Simulation summary

Within r²SCAN+U, WTeO6 in No. 148 (remark: the crystal is unstable) is found to have a reaction energy for O2 evolution of 0.58 eV per molecule.
A neutral O vacancy (V(O)) in CaAg2O4 in No. 88 (O-rich) was studied in r²SCAN, where its ΔE_f equals 1.63 eV.
In at the Be position (In(Be)) in ZnBePN3 in No. 9 was studied in the study of a defect in HSE06 (with r²SCAN+rVV10's lattice and size correction), where its HSE06 indium donor ionization energy equals 0.90 eV, its defect acceptor ionization energy E_A − E_V calculated with HSE06 equals 4.76 eV and its HSE06 energy separation between the deepest defect level and the nearest band edge equals 0.90 eV.
Within the study of doping limits (r²SCAN, against HSE06's band edges), Pm3BiO6 in No. 206 is found to have a lowest Fermi level attainable by p-type doping, referenced to the VBM of 0.03 eV and a depth of the n-type pinning level below the bottom of the conduction band of 1.74 eV.
Within r²SCAN, a neutral O vacancy in Cu2Sc2O5 in Pna21 is found to have a vacancy-induced change in total magnetic moment of 2 Bohr magnetons.
Within r²SCAN, ThCoH2 in No. 63 is found to have a calculated energy gap of 0.00 eV.
Within HSEsol, Cu3TaTeSe3 in R3m is found to have a calculated energy gap of 2.17 eV.
Within HSE, ZnInS2Cl in No. 82 is found to have a magnetic moment of 0.00 μ_B/atom.
MgHfS2 in No. 194 was studied in r²SCAN, where its average volume per atom equals 17.1 Å3/atom.
CsBaHO in No. 216 was studied in r²SCAN, where its magnetic moment equals 0.00 μ_B/atom.
AgPb7Al16Se16S16 in No. 3 was studied in HSEsol (remark: the magnetic order is undecided), where its maximum local moment m_max equals 0.24 Bohr magnetons and its net magnetization equals 0.01 T.
The (520) surface of LaSi2 in P4332 was studied in r²SCAN, where its WF equals 3.49 eV.
Ta48CrSi15 in No. 1 was studied in r²SCAN (remark: the magnetic order is undecided), where its maximum local moment m_max equals 2.18 Bohr magnetons, its net magnetization equals 0.02 T, its magnitude of the spin polarisation P at the Fermi energy equals 0.00 % and its E(lowest non-FM order) − E(FM) equals 0.0 meV per magnetic atom.
Within r²SCAN, Ti4GaGe3Sb3Te in No. 115 is found to have a bulk elastic modulus of 88 GPa.
Within r²SCANh, Zn15PtTi16O48 in No. 1 is found to have a magnetic moment of 0.00 μ_B/atom.
Mg5Zn14ScO(OH)20F19 in No. 1 was studied in r²SCAN, where its calculated energy gap equals 4.03 eV.